First-principles data

cubic TiN (space group Fm-3m), free-standing (100) nanofilm (thickness 1.06 nm), 5-atomic-layer-thick film / r2SCAN (remark: this method missed its lab check on elements' work functions) / WF: 2.76 eV